DFT results

Calculations on LiHgBr3 (Cmc21) with r²SCAN+rVV10 yield an effective mass of electrons along the crystallographic c axis of 0.36 m₀, an effective electron mass in the a direction of 0.47 m₀ and an electron m* (∥ b) of 0.72 m₀.

With r²SCAN, we obtain for V<sub>2</sub>PaYO<sub>8</sub> (I-4m2) an electron effective mass in the ab plane of 14 m₀ and an effective mass of electrons along the crystallographic c axis of 1.6 m₀.

Calculations on KUH2Cl8 (P-1) with r²SCAN+rVV10 yield an electron effective mass along a direction 3° from [001] of 5.5 m₀.

Calculations on C11H8AgN3O3S (P-1) with r²SCAN+rVV10 yield an electron mass 10° off the [01−1] direction of 8.4 m₀, a CB effective mass m<sub>e</sub>* at 10° from the a* direction of 16 m₀ and an electron effective mass m<sub>e</sub>* (21° off the b-axis) of 37 m₀.

Calculations on GaAlP2 (R3m) with r²SCAN yield an electron effective mass in the ab plane of 0.41 m₀ and an effective mass of electrons along the crystallographic c axis of 0.30 m₀.

Calculations on Cs2CuVCl6 (P-3m1) with r²SCAN+U+rVV10 yield an electron effective mass in the ab plane of 4.3 m₀ and an effective mass of electrons along the crystallographic c axis of 1.3 m₀.

Calculations on Nb<sub>2</sub>Mg<sub>2</sub>AgO<sub>8</sub> (P-1) with r²SCAN yield an electron mass 3° off the [01−1] direction of 11 m₀ and a CB effective mass m<sub>e</sub>* at 22° from the a* direction of 38 m₀.

Calculations on TcTlH<sub>2</sub>Br<sub>8</sub> (C2/m) with r²SCAN+rVV10 yield an electron m* (∥ b) of 2.4 m₀, a m<sub>e</sub>* at 20° from a of 3.0 m₀ and an electron effective mass along a direction 20° from the reciprocal axis c* of 4.1 m₀.

Calculations on FeBi<sub>2</sub>NaO<sub>6</sub> (R3) with r²SCAN+U yield an electron effective mass in the ab plane of 0.62 m₀ and an effective mass of electrons along the crystallographic c axis of 0.53 m₀.

With r²SCAN+U, we obtain for WURbO<sub>6</sub> (Imma) an effective electron mass in the a direction of 0.63 m₀, an effective mass of electrons along the crystallographic c axis of 1.2 m₀ and an electron m* (∥ b) of 2.3 m₀.

Calculations on CrCaF<sub>6</sub> (R-3) with r²SCAN+U yield an electron effective mass in the ab plane of 9.7 m₀ and an effective mass of electrons along the crystallographic c axis of 11 m₀.

Calculations on Mg<sub>2</sub>Cs<sub>2</sub>Te<sub>2</sub>Se (C2/m) with r²SCAN+rVV10 yield a m<sub>e</sub>* at 20° from a of 0.25 m₀, an electron m* (∥ b) of 0.26 m₀ and an electron effective mass along a direction 20° from the reciprocal axis c* of 0.32 m₀.

With r²SCAN+rVV10, we obtain for C<sub>10</sub>H<sub>14</sub>Cl<sub>2</sub>N<sub>8</sub>O<sub>3</sub> (P-1) a m<sub>e</sub>* at 8° from a of 1.9 m₀ and an electron effective mass at 18° from the normal to the ac plane of 14 m₀.

With r²SCAN+rVV10, we obtain for C<sub>12</sub>H<sub>12</sub>Ho<sub>2</sub>N<sub>2</sub>O<sub>16</sub> (P-1) an electron m* (∥ b) of 2.9 m₀.

Calculations on Cu2FeSbO6 (P1) with r²SCAN+U yield an electron mass 7° off the [111] direction of 7.2 m₀, an electron mass 22° off the [01−1] direction of 22 m₀ and an electron mass 28° off the [10−1] direction of 28 m₀.

With r²SCAN+rVV10, we obtain for UBiS<sub>4</sub> (P2/m) an effective mass of electrons along the crystallographic c axis of 3.1 m₀ and an electron m* (∥ b) of 11 m₀.